With r²SCAN+rVV10, we obtain for the reaction W-O + H2S → W-SH + H-O of one molecule with one W-O bond in amorphous WO3 (at one 1.7 Å bond picked for a low transition state, with the attacked W bonded to 4 O, and the leaving O to 1 W) (remark: a learned potential made the glass; other bonds change too; its cells are open ones, with large voids) a ZPE correction to the energy of the reactant complex (relative to the isolated molecule and pristine glass) of 0.10 eV. Calculations on the reaction Sn-O + H2 → Sn-H + H-O of one molecule with one Sn-O bond in amorphous ZnSnO3 (at one 2.09 Å bond picked as typical, with the attacked Sn bonded to 6 O, and the leaving O to 2 Sn and 1 Zn at angles of 98° and 108° to the bond) with r²SCAN+rVV10 (remark: a learned potential made the glass) yield a ZPE correction to the energy of the reactant complex (relative to the isolated molecule and pristine glass) of 0.19 eV. Calculations on the reaction Ge-Se + H2O → Ge-OH + H-Se of one molecule with one Ge-Se bond in non-crystalline GeSe₂ (representative scissile bond of 2.36 Å, attacked Ge center 4-fold coordinated by Se, departing Se 2-fold by Ge with a bond angle of 95°) with r²SCAN+rVV10 (remark: a learned potential made the glass) yield a ZPE correction to the energy of the reactant complex (relative to the isolated molecule and pristine glass) of 0.04 eV. With r²SCAN+rVV10, we obtain for the reaction Si-O + HCl → Si-Cl + H-O of one molecule with one Si-O bond in non-crystalline HfSiO₄ (representative scissile bond of 1.62 Å, attacked Si center 4-fold coordinated by O, departing O 2-fold by Si with a bond angle of 138°) (remark: a learned potential made the glass; other bonds change too) a ZPE correction to the energy of the reactant complex (relative to the isolated molecule and pristine glass) of 0.08 eV. With r²SCAN+rVV10, we obtain for the reaction Si-N + CH3OH → Si-OCH3 + H-N of one molecule with one Si-N bond in non-crystalline Si₂N₂O (for a single 1.74 Å bond selected for a low-lying final state, target Si attached to 1 O and 3 N, leaving N 3-fold coordinated by Si at 115° and 121° to the bond) (remark: a learned potential made the glass; other bonds change too) a ZPE correction to the energy of the reactant complex (relative to the isolated molecule and pristine glass) of 0.14 eV.